Calculated properties

- HgIn4SnS8 (R3m, rhombohedral): DFT (r2SCAN) distance between the nearest indium and sulfur atoms 2.50 Å, distance between the nearest mercury and sulfur atoms 2.55 Å, distance between the nearest tin and sulfur atoms 2.73 Å